formula; symmetry; functional; remark; result
Ni₃(PO₄)(P₂O₇); P2₁/c; r2SCAN+U shifted to the HSE06 gap; -; "long-wavelength limit of the optical refractive index n_∞ 2.34; ion-clamped dielectric constant 5.49; index of refraction n for 589 nm light 1.48; Δn (long-wavelength limit) 0.729; birefringence value (Δn) at λ = 589 nm 0.528; lowest photon energy with direct absorption coefficient α_dir ≥ 1 μm⁻¹ 1.02 eV"
Na₄Sr₂GeP₄; Cc; r2SCAN+rVV10 shifted to the HSE06 gap; -; "long-wavelength limit of the optical refractive index n_∞ 2.59; ion-clamped dielectric constant 6.70; index of refraction n for 589 nm light 2.90; Δn (long-wavelength limit) 0.046; birefringence value (Δn) at λ = 589 nm 0.102; lowest photon energy with direct absorption coefficient α_dir ≥ 1 μm⁻¹ 1.55 eV"
Tl₂HgNpBr₆; R3; r2SCAN+rVV10 shifted to the HSE06 gap; -; "long-wavelength limit of the optical refractive index n_∞ 2.00; ion-clamped dielectric constant 3.98; index of refraction n for 589 nm light 2.11; Δn (long-wavelength limit) 0.079; birefringence value (Δn) at λ = 589 nm 0.113; lowest photon energy with direct absorption coefficient α_dir ≥ 1 μm⁻¹ 2.35 eV"
CaMgCrO₄F; C2/c; r2SCAN+U shifted to the HSE06 gap; -; "long-wavelength limit of the optical refractive index n_∞ 1.87; ion-clamped dielectric constant 3.48; index of refraction n for 589 nm light 1.92; Δn (long-wavelength limit) 0.050; birefringence value (Δn) at λ = 589 nm 0.070; lowest photon energy with direct absorption coefficient α_dir ≥ 1 μm⁻¹ 2.64 eV"
Cs₄AuIBr₂; P2/m; r2SCAN+rVV10 shifted to the HSE06 gap; -; "long-wavelength limit of the optical refractive index n_∞ 1.77; ion-clamped dielectric constant 3.12; index of refraction n for 589 nm light 1.83; Δn (long-wavelength limit) 0.001; birefringence value (Δn) at λ = 589 nm 0.003; Abbe number V_d 17"
Bi4CoFe3O12; P1; r2SCAN+U shifted to the HSE06 gap; -; "long-wavelength limit of the optical refractive index n_∞ 2.48; ion-clamped dielectric constant 6.14; index of refraction n for 589 nm light 2.63; Δn (long-wavelength limit) 0.127; birefringence value (Δn) at λ = 589 nm 0.173; lowest photon energy with direct absorption coefficient α_dir ≥ 1 μm⁻¹ 2.75 eV"
Li₃VS₄; P4̄3m; r2SCAN+rVV10 shifted to the HSE06 gap; -; "long-wavelength limit of the optical refractive index n_∞ 2.02; ion-clamped dielectric constant 4.06; index of refraction n for 589 nm light 2.15; Abbe number V_d 9.3; lowest photon energy with direct absorption coefficient α_dir ≥ 1 μm⁻¹ 3.47 eV; computed optical absorption onset relative to E_g 0.49 eV"
Gd₂MoO₆; I4₁/acd; r2SCAN shifted to the HSE06 gap; -; "long-wavelength limit of the optical refractive index n_∞ 2.15; ion-clamped dielectric constant 4.61; index of refraction n for 589 nm light 2.21; Δn (long-wavelength limit) 0.078; birefringence value (Δn) at λ = 589 nm 0.088; Abbe number V_d 26"
NaCaTlSn; F4̄3m; r2SCAN shifted to the HSE06 gap; The value of refractive_index_at_long_wavelengths lies beyond what a crystal can have, so it's doubtful; "long-wavelength limit of the optical refractive index n_∞ 9.39; ion-clamped dielectric constant 88.2; index of refraction n for 589 nm light 0.78; lowest photon energy with direct absorption coefficient α_dir ≥ 1 μm⁻¹ 0.54 eV; computed optical absorption onset relative to E_g 0.18 eV; lowest photon energy with direct absorption coefficient α_dir ≥ 10 μm⁻¹ 0.63 eV"
K2CeAcO4; P2/m; r2SCAN+U shifted to the HSE06 gap; -; "long-wavelength limit of the optical refractive index n_∞ 1.82; ion-clamped dielectric constant 3.32; index of refraction n for 589 nm light 1.86; Δn (long-wavelength limit) 0.083; birefringence value (Δn) at λ = 589 nm 0.092; Abbe number V_d 30"
Ba2CrPuO6; Fm-3m; r2SCAN+U shifted to the HSE06 gap; -; "long-wavelength limit of the optical refractive index n_∞ 2.17; ion-clamped dielectric constant 4.73; index of refraction n for 589 nm light 2.25; lowest photon energy with direct absorption coefficient α_dir ≥ 1 μm⁻¹ 3.45 eV; computed optical absorption onset relative to E_g 1.01 eV; lowest photon energy with direct absorption coefficient α_dir ≥ 10 μm⁻¹ 3.85 eV"
Mn₂(SO₄)₃; C2/c; r2SCAN+U shifted to the HSE06 gap; -; "long-wavelength limit of the optical refractive index n_∞ 1.83; ion-clamped dielectric constant 3.37; index of refraction n for 589 nm light 1.93; Δn (long-wavelength limit) 0.162; birefringence value (Δn) at λ = 589 nm 0.223; Abbe number V_d 9.1"
Rb₃K₃MnBr₈; R3̄m; r2SCAN+U+rVV10 shifted to the HSE06 gap; -; "long-wavelength limit of the optical refractive index n_∞ 1.62; ion-clamped dielectric constant 2.62; index of refraction n for 589 nm light 1.64; Δn (long-wavelength limit) 0.004; birefringence value (Δn) at λ = 589 nm 0.004; Abbe number V_d 36"
KInBr₃; P3̄; r2SCAN+rVV10 shifted to the HSE06 gap; -; "long-wavelength limit of the optical refractive index n_∞ 1.91; ion-clamped dielectric constant 3.64; index of refraction n for 589 nm light 1.99; Δn (long-wavelength limit) 0.081; birefringence value (Δn) at λ = 589 nm 0.137; Abbe number V_d 15"
BaAc₂BeS₅; I4/mcm; r2SCAN shifted to the HSE06 gap; -; "long-wavelength limit of the optical refractive index n_∞ 2.37; ion-clamped dielectric constant 5.63; index of refraction n for 589 nm light 2.48; Δn (long-wavelength limit) 0.033; birefringence value (Δn) at λ = 589 nm 0.038; Abbe number V_d 17"
BaPb(CO₃)₂; C2/c; r2SCAN shifted to the HSE06 gap; -; "long-wavelength limit of the optical refractive index n_∞ 1.77; ion-clamped dielectric constant 3.13; index of refraction n for 589 nm light 1.80; Δn (long-wavelength limit) 0.165; birefringence value (Δn) at λ = 589 nm 0.176; Abbe number V_d 41"
Ca3GeBr8; R-3m; r2SCAN+rVV10 shifted to the HSE06 gap; -; "long-wavelength limit of the optical refractive index n_∞ 1.93; ion-clamped dielectric constant 3.74; index of refraction n for 589 nm light 2.00; Δn (long-wavelength limit) 0.054; birefringence value (Δn) at λ = 589 nm 0.061; Abbe number V_d 21"
Ni(NO₃)₂; Pa3̄; r2SCAN+U shifted to the HSE06 gap; -; "long-wavelength limit of the optical refractive index n_∞ 1.73; ion-clamped dielectric constant 2.98; index of refraction n for 589 nm light 1.76; Abbe number V_d 34; lowest photon energy with direct absorption coefficient α_dir ≥ 1 μm⁻¹ 5.56 eV; computed optical absorption onset relative to E_g 0.29 eV"
ZnNiFe₄O₈; R3m; r2SCAN+U shifted to the HSE06 gap; -; "long-wavelength limit of the optical refractive index n_∞ 2.18; ion-clamped dielectric constant 4.76; index of refraction n for 589 nm light 2.29; lowest photon energy with direct absorption coefficient α_dir ≥ 1 μm⁻¹ 2.98 eV; computed optical absorption onset relative to E_g 0.80 eV; lowest photon energy with direct absorption coefficient α_dir ≥ 10 μm⁻¹ 3.58 eV"
CaAcBiTe; R3m; r2SCAN+rVV10 shifted to the HSE06 gap; -; "long-wavelength limit of the optical refractive index n_∞ 3.08; ion-clamped dielectric constant 9.51; index of refraction n for 589 nm light 3.56; Δn (long-wavelength limit) 0.059; birefringence value (Δn) at λ = 589 nm 0.006; lowest photon energy with direct absorption coefficient α_dir ≥ 1 μm⁻¹ 1.45 eV"
Ce(PO₄)Cl; C2/m; r2SCAN shifted to the HSE06 gap; -; "long-wavelength limit of the optical refractive index n_∞ 2.14; ion-clamped dielectric constant 4.56; index of refraction n for 589 nm light 2.45; Δn (long-wavelength limit) 0.311; birefringence value (Δn) at λ = 589 nm 0.538; lowest photon energy with direct absorption coefficient α_dir ≥ 1 μm⁻¹ 2.37 eV"
K₃RuO₄F; I4/mcm; r2SCAN shifted to the HSE06 gap; -; "long-wavelength limit of the optical refractive index n_∞ 1.79; ion-clamped dielectric constant 3.19; index of refraction n for 589 nm light 1.85; Δn (long-wavelength limit) 0.057; birefringence value (Δn) at λ = 589 nm 0.075; lowest photon energy with direct absorption coefficient α_dir ≥ 1 μm⁻¹ 2.78 eV"
Li₂CeNdSe₄; P2/m; r2SCAN+rVV10 shifted to the HSE06 gap; -; "long-wavelength limit of the optical refractive index n_∞ 2.34; ion-clamped dielectric constant 5.46; index of refraction n for 589 nm light 2.45; Δn (long-wavelength limit) 0.090; birefringence value (Δn) at λ = 589 nm 0.115; lowest photon energy with direct absorption coefficient α_dir ≥ 1 μm⁻¹ 2.59 eV"
OsBr₄; Pbca; r2SCAN+rVV10 shifted to the HSE06 gap; -; "long-wavelength limit of the optical refractive index n_∞ 3.08; ion-clamped dielectric constant 9.50; index of refraction n for 589 nm light 2.50; Δn (long-wavelength limit) 0.935; birefringence value (Δn) at λ = 589 nm 1.056; lowest photon energy with direct absorption coefficient α_dir ≥ 1 μm⁻¹ 0.98 eV"
TiH2I3; P63/mmc; r2SCAN+U+rVV10 shifted to the HSE06 gap; -; "long-wavelength limit of the optical refractive index n_∞ 2.10; ion-clamped dielectric constant 4.39; index of refraction n for 589 nm light 2.29; Δn (long-wavelength limit) 0.142; birefringence value (Δn) at λ = 589 nm 0.198; lowest photon energy with direct absorption coefficient α_dir ≥ 1 μm⁻¹ 2.30 eV"
NaSr₄B₃N₆; Im3̄m; r2SCAN shifted to the HSE06 gap; -; "long-wavelength limit of the optical refractive index n_∞ 1.96; ion-clamped dielectric constant 3.84; index of refraction n for 589 nm light 2.01; Abbe number V_d 25; lowest photon energy with direct absorption coefficient α_dir ≥ 1 μm⁻¹ 4.49 eV; computed optical absorption onset relative to E_g 1.38 eV"
CaLaFeWO₆; P1; r2SCAN+U shifted to the HSE06 gap; -; "long-wavelength limit of the optical refractive index n_∞ 2.26; ion-clamped dielectric constant 5.11; index of refraction n for 589 nm light 2.47; Δn (long-wavelength limit) 0.062; birefringence value (Δn) at λ = 589 nm 0.166; lowest photon energy with direct absorption coefficient α_dir ≥ 1 μm⁻¹ 2.12 eV"
Sr₃CaCoO₆; R3̄c; r2SCAN+U shifted to the HSE06 gap; -; "long-wavelength limit of the optical refractive index n_∞ 2.10; ion-clamped dielectric constant 4.43; index of refraction n for 589 nm light 2.23; Δn (long-wavelength limit) 0.043; birefringence value (Δn) at λ = 589 nm 0.050; Abbe number V_d 10"
Ca₂CuO₂Br₂; I4/mmm; r2SCAN+rVV10 shifted to the HSE06 gap; -; "long-wavelength limit of the optical refractive index n_∞ 1.99; ion-clamped dielectric constant 3.97; index of refraction n for 589 nm light 2.08; Δn (long-wavelength limit) 0.223; birefringence value (Δn) at λ = 589 nm 0.303; Abbe number V_d 14"
MgPTe3; R-3; r2SCAN+rVV10 shifted to the HSE06 gap; -; "long-wavelength limit of the optical refractive index n_∞ 3.02; ion-clamped dielectric constant 9.12; index of refraction n for 589 nm light 3.73; Δn (long-wavelength limit) 0.429; birefringence value (Δn) at λ = 589 nm 0.499; lowest photon energy with direct absorption coefficient α_dir ≥ 1 μm⁻¹ 2.00 eV"
Ca₂VO₄Br; Pbcm; r2SCAN shifted to the HSE06 gap; -; "long-wavelength limit of the optical refractive index n_∞ 1.95; ion-clamped dielectric constant 3.79; index of refraction n for 589 nm light 1.99; Δn (long-wavelength limit) 0.048; birefringence value (Δn) at λ = 589 nm 0.052; Abbe number V_d 29"
AuAsF6; F-43m; r2SCAN shifted to the HSE06 gap; -; "long-wavelength limit of the optical refractive index n_∞ 1.53; ion-clamped dielectric constant 2.34; index of refraction n for 589 nm light 1.55; Abbe number V_d 38; lowest photon energy with direct absorption coefficient α_dir ≥ 1 μm⁻¹ 3.76 eV; computed optical absorption onset relative to E_g 0.67 eV"